Computed values

reaction (CH3)2NNH2* → N(CH3)2* + NH2* on Ru(0001) precovered with 1.3 dmpd per nm², 1.59 nm² cell, dmpd: 2,4-dimethylpentadienyl
functional: RPBE//rev-vdW-DF2
remark: the clean surface's cell may differ in width
transition-state destabilisation relative to the clean surface, both energies referenced to the gas (positive = less stable): 0.48 eV

loss of one H atom from adsorbed Mo(CH2CHCHCH2)3 to the Mo(110) surface, leaving Mo(CH2CHCHCH2)2(CH2CHCCH2)* and H*, at a CO precoverage of 9.1 per nm², 1.75 nm² cell
functional: RPBE//rev-vdW-DF2
remark: it binds differently on the clean surface
transition-state destabilisation relative to the clean surface, both energies referenced to the gas (positive = less stable): 6.01 eV

reaction Rh(EtCp)(chd)* → Rh(cyclo[CH2CHCHCHCHCH])(EtCp)* + H* on Rh(111) precovered with 10.2 H per nm², 1.57 nm² cell, chd: 1,3-cyclohexadiene
functional: RPBE//rev-vdW-DF2
transition-state destabilisation relative to the clean surface, both energies referenced to the gas (positive = less stable): 0.19 eV